Task: estimate the PBE0-D4//rev-vdW-DF2 result for solid Nb(acac)(OMe)2Cl2 (molecular solid, P21/c, 4 f.u. per primitive cell) (remark: the same calculation in rev-vdW-DF2 missed its lab check on differences between like compounds).
Answer: static sublimation energy (no vibrations) 106.1 kJ/mol, sublimation enthalpy at 298 K (estimated as the static energy minus 2RT) 101.1 kJ/mol and D4 dispersion part of the static sublimation energy 91.0 kJ/mol

Q: What does PBE0-D4//rev-vdW-DF2 give for solid Hf(C17H33N2Si2)(Me) (C17H33N2Si2 has SMILES CC(C)(C)[N-][Si](C)(C)c1cc[c-]([Si](C)(C)[N-]C(C)(C)C)c1) (molecular crystal, space group P21/c, Z = 4 in the primitive cell, hypothetical structure based on the Zr analogue) (remark: the same calculation in rev-vdW-DF2 missed its lab check on differences between like compounds)?
A: The static sublimation energy (no vibrations) is 103.1 kJ/mol, the sublimation enthalpy at 298 K (estimated as the static energy minus 2RT) is 98.2 kJ/mol and the D4 dispersion part of the static sublimation energy is 122.2 kJ/mol.

Task: estimate the rev-vdW-DF2 result for solid Ga(hfac)3 (molecular crystal, space group P21/c, Z = 4 in the primitive cell, hypothetical structure based on the Cr analogue) (remark: this method missed its lab check on differences between like compounds; this functional's sublimation energies depend on the pseudopotentials).
Answer: static sublimation energy (no vibrations) 123.7 kJ/mol, sublimation enthalpy at 298 K 118.1 kJ/mol, energy to separate the crystal into unrelaxed molecules 128.8 kJ/mol and energy change of a free molecule on relaxing from its shape in the crystal -5.1 kJ/mol

Q: What does rev-vdW-DF2 give for the sublimation Li2(hmds)2(C4H10O)2(s) → Li2(hmds)2(C4H10O)2(g) (C4H10O has SMILES CCOCC) (molecular solid, P-4n2, 2 f.u. per primitive cell) (remark: this method missed its lab check on differences between like compounds; this functional's sublimation energies depend on the pseudopotentials)?
A: The static sublimation energy (no vibrations) is 153.3 kJ/mol, the sublimation enthalpy at 298 K (estimated as the static energy minus 2RT) is 148.3 kJ/mol, the energy to separate the crystal into unrelaxed molecules is 159.0 kJ/mol and the energy change of a free molecule on relaxing from its shape in the crystal is -5.7 kJ/mol.

Task: estimate the PBE0-D4//rev-vdW-DF2 result for solid Ti(C14H24N)(C7H7) (C14H24N has SMILES Cc1c(C(C)(C)C)[n-]c(C(C)(C)C)c1C, C7H7 has SMILES C1=CC=C[CH-]C=C1) (molecular crystal, space group P212121, 4 formula units per primitive cell, hypothetical packing copied from the Zr analogue) (remark: the same calculation in rev-vdW-DF2 missed its lab check on differences between like compounds).
Answer: static sublimation energy (no vibrations) 99.9 kJ/mol, sublimation enthalpy at 298 K (estimated as the static energy minus 2RT) 94.9 kJ/mol and D4 dispersion part of the static sublimation energy 118.2 kJ/mol

Q: What does r²SCAN+rVV10//rev-vdW-DF2 give for the sublimation Ga2(C7H8NO)2(Me)4(s) → Ga2(C7H8NO)2(Me)4(g) (C7H8NO has SMILES CC([O-])c1ccccn1) (molecular crystal, space group P2/c, 2 formula units per primitive cell) (remark: the same calculation in rev-vdW-DF2 missed its lab check on differences between like compounds)?
A: The static sublimation energy (no vibrations) is 159.0 kJ/mol and the sublimation enthalpy at 298 K (estimated as the static energy minus 2RT) is 154.1 kJ/mol.

Task: estimate the PBE0-D4//rev-vdW-DF2 result for the sublimation Y2(C4H14NSi2)6(s) → Y2(C4H14NSi2)6(g) (C4H14NSi2 has SMILES C[SiH](C)[N-][SiH](C)C) (molecular solid, P-1, 2 f.u. per primitive cell) (remark: the same calculation in rev-vdW-DF2 missed its lab check on differences between like compounds).
Answer: static sublimation energy (no vibrations) 169.5 kJ/mol, sublimation enthalpy at 298 K 167.4 kJ/mol and D4 dispersion part of the static sublimation energy 209.0 kJ/mol

Q: What does PBE0-D4//rev-vdW-DF2 give for solid Zr(C5Me5)(BH4)3 (molecular crystal, space group P-1, 2 formula units per primitive cell) (remark: the same calculation in rev-vdW-DF2 missed its lab check on differences between like compounds)?
A: The static sublimation energy (no vibrations) is 89.8 kJ/mol, the sublimation enthalpy at 298 K (estimated as the static energy minus 2RT) is 84.8 kJ/mol and the D4 dispersion part of the static sublimation energy is 90.3 kJ/mol.

Q: What does rev-vdW-DF2 give for solid Pb(Me)4 (molecular crystal, space group Pa-3, 8 formula units per primitive cell) (remark: this method missed its lab check on differences between like compounds; the crystal has an imaginary mode; this functional's sublimation energies depend on the pseudopotentials)?
A: The static sublimation energy (no vibrations) is 55.6 kJ/mol, the sublimation enthalpy at 298 K is 48.1 kJ/mol, the energy to separate the crystal into unrelaxed molecules is 56.8 kJ/mol and the energy change of a free molecule on relaxing from its shape in the crystal is -1.2 kJ/mol.

Task: estimate the r²SCAN-D4//rev-vdW-DF2 result for solid Ga(hmds)2(C7H13N)H (C7H13N has SMILES C1CN2CCC1CC2) (molecular solid, P-1, 2 f.u. per primitive cell) (remark: the same calculation in rev-vdW-DF2 missed its lab check on differences between like compounds).
Answer: static sublimation energy (no vibrations) 130.8 kJ/mol, sublimation enthalpy at 298 K (estimated as the static energy minus 2RT) 125.8 kJ/mol and D4 dispersion part of the static sublimation energy 92.9 kJ/mol

Q: What does PBE0-D4//rev-vdW-DF2 give for the formation of one gas-phase Bi₂I₆ molecule from 2 formula units of solid BiI₃ (layered solid with R-3 symmetry and 2 formula units per primitive unit cell) (remark: the same calculation in rev-vdW-DF2 missed its lab check on differences between like compounds)?
A: The static sublimation energy (no vibrations) is 269.9 kJ/mol and the sublimation enthalpy at 298 K is 265.0 kJ/mol.

Task: estimate the rev-vdW-DF2 result for the sublimation Ti2(C10H15N)2(NMe2)4(s) → Ti2(C10H15N)2(NMe2)4(g) (C10H15N has SMILES [N-2]C12CC3CC(CC(C3)C1)C2) (molecular solid, P21/c, 2 f.u. per primitive cell) (remark: this method missed its lab check on differences between like compounds; this functional's sublimation energies depend on the pseudopotentials).
Answer: static sublimation energy (no vibrations) 175.0 kJ/mol, sublimation enthalpy at 298 K (estimated as the static energy minus 2RT) 170.0 kJ/mol, energy to separate the crystal into unrelaxed molecules 181.4 kJ/mol and energy change of a free molecule on relaxing from its shape in the crystal -6.4 kJ/mol

Q: What does r²SCAN+rVV10//rev-vdW-DF2 give for solid Sc(C5HMe4)2(BH4) (C5HMe4 has SMILES Cc1c(C)c(C)[cH-]c1C) (molecular solid, P21/c, 4 f.u. per primitive cell) (remark: the same calculation in rev-vdW-DF2 missed its lab check on differences between like compounds)?
A: The static sublimation energy (no vibrations) is 133.3 kJ/mol and the sublimation enthalpy at 298 K (estimated as the static energy minus 2RT) is 128.4 kJ/mol.

Q: What does r²SCAN+rVV10//rev-vdW-DF2 give for solid Zr(C8H14NO2)2(OiPr)2 (C8H14NO2 has SMILES CCN(CC)C(=O)C=C(C)[O-]) (molecular solid, P21/c, 4 f.u. per primitive cell) (remark: the same calculation in rev-vdW-DF2 missed its lab check on differences between like compounds)?
A: The static sublimation energy (no vibrations) is 186.8 kJ/mol and the sublimation enthalpy at 298 K (estimated as the static energy minus 2RT) is 181.8 kJ/mol.

Task: estimate the r²SCAN+rVV10//rev-vdW-DF2 result for solid Ga(C5H7O3)3 (C5H7O3 has SMILES COC(=O)C=C(C)[O-]) (molecular crystal, space group P-1, Z = 2 in the primitive cell, hypothetical structure based on the Al analogue) (remark: the same calculation in rev-vdW-DF2 missed its lab check on differences between like compounds).
Answer: static sublimation energy (no vibrations) 151.2 kJ/mol and sublimation enthalpy at 298 K (estimated as the static energy minus 2RT) 146.2 kJ/mol

Task: estimate the r²SCAN-D4//rev-vdW-DF2 result for the sublimation 2 Pr(C2H12B2N)3(s) → Pr2B12C12H72N6(g) (C2H12B2N has SMILES [BH3-][N+]([BH3-])(C)C) (P21/c chain phase, primitive cell of 4 formula units) (remark: the same calculation in rev-vdW-DF2 missed its lab check on differences between like compounds).
Answer: static sublimation energy (no vibrations) 162.0 kJ/mol and sublimation enthalpy at 298 K (estimated as the static energy minus 2RT) 157.0 kJ/mol

Task: estimate the PBE0-D4//rev-vdW-DF2 result for the sublimation 1/2 Al2(C3H7S)6(s) → AlC9H21S3(g) (C3H7S has SMILES CC(C)[S-]) (molecular crystal, space group P-1, 1 formula unit per primitive cell, an ordered model of a disordered crystal) (remark: the same calculation in rev-vdW-DF2 missed its lab check on differences between like compounds).
Answer: static sublimation energy (no vibrations) 171.3 kJ/mol and sublimation enthalpy at 298 K (estimated as the static energy minus 2RT) 166.3 kJ/mol

Task: estimate the r²SCAN+rVV10//rev-vdW-DF2 result for the sublimation 1/4 Zn4(dmae)4(Et)4(s) → ZnC6H15NO(g) (ordered model of a disordered molecular solid, P21/c symmetry, primitive-cell Z = 4) (remark: the same calculation in rev-vdW-DF2 missed its lab check on differences between like compounds).
Answer: static sublimation energy (no vibrations) 148.4 kJ/mol and sublimation enthalpy at 298 K (estimated as the static energy minus 2RT) 143.4 kJ/mol

Task: estimate the r²SCAN+rVV10//rev-vdW-DF2 result for the sublimation 1/2 Zn2(C11H17)2(s) → ZnC11H17(g) (C11H17 has SMILES CCc1c(C)c(C)[c-](C)c1C) (molecular solid, P-1, 2 f.u. per primitive cell) (remark: the same calculation in rev-vdW-DF2 missed its lab check on differences between like compounds).
Answer: static sublimation energy (no vibrations) 243.1 kJ/mol and sublimation enthalpy at 298 K (estimated as the static energy minus 2RT) 238.2 kJ/mol

Q: What does r²SCAN-D4//rev-vdW-DF2 give for the sublimation 1/2 Mn2(C8H19N2)2(NEt2)2(s) → MnC12H29N3(g) (C8H19N2 has SMILES CC[N-]C(C)(C)CN(C)C) (molecular solid, P-1, 2 f.u. per primitive cell) (remark: the same calculation in rev-vdW-DF2 missed its lab check on differences between like compounds; the crystal's bond lengths may be wrong, to judge by measurements)?
A: The static sublimation energy (no vibrations) is 149.5 kJ/mol and the sublimation enthalpy at 298 K (estimated as the static energy minus 2RT) is 144.5 kJ/mol.

Q: What does r²SCAN-D4//rev-vdW-DF2 give for solid Zn(C11H25NPSe)2 (C11H25NPSe has SMILES CC(C)N=P([Se-])(C(C)(C)C)C(C)(C)C) (molecular crystal, space group P21) (remark: the same calculation in rev-vdW-DF2 missed its lab check on differences between like compounds)?
A: The static sublimation energy (no vibrations) is 132.2 kJ/mol, the sublimation enthalpy at 298 K is 130.0 kJ/mol and the D4 dispersion part of the static sublimation energy is 94.4 kJ/mol.

Task: estimate the r²SCAN-D4//rev-vdW-DF2 result for solid Zn(C9H7N2)2 (C9H7N2 has SMILES c1ccc(-c2ccc[n-]2)nc1) (molecular crystal, space group P41212, 4 formula units per primitive cell) (remark: the same calculation in rev-vdW-DF2 missed its lab check on differences between like compounds).
Answer: static sublimation energy (no vibrations) 146.8 kJ/mol, sublimation enthalpy at 298 K (estimated as the static energy minus 2RT) 141.8 kJ/mol and D4 dispersion part of the static sublimation energy 81.9 kJ/mol

Task: estimate the r²SCAN-D4//rev-vdW-DF2 result for solid C16H48O2Si8 (SMILES C[Si](C)(C)O[Si]1(C)[Si](C)(C)[Si](C)(C)[Si](C)(O[Si](C)(C)C)[Si](C)(C)[Si]1(C)C) (molecular solid, P21/c, 2 f.u. per primitive cell) (remark: the same calculation in rev-vdW-DF2 missed its lab check on differences between like compounds).
Answer: static sublimation energy (no vibrations) 116.3 kJ/mol, sublimation enthalpy at 298 K (estimated as the static energy minus 2RT) 111.4 kJ/mol and D4 dispersion part of the static sublimation energy 92.2 kJ/mol

Q: What does rev-vdW-DF2 give for solid In(C6H13O)3(C7H10N2) (C6H13O has SMILES CCC(C)([O-])CC, C7H10N2 has SMILES CN(C)c1ccncc1) (molecular solid, P21/c, 4 f.u. per primitive cell) (remark: this method missed its lab check on differences between like compounds; this functional's sublimation energies depend on the pseudopotentials)?
A: The static sublimation energy (no vibrations) is 202.2 kJ/mol, the sublimation enthalpy at 298 K (estimated as the static energy minus 2RT) is 197.2 kJ/mol, the energy to separate the crystal into unrelaxed molecules is 216.1 kJ/mol and the energy change of a free molecule on relaxing from its shape in the crystal is -14.0 kJ/mol.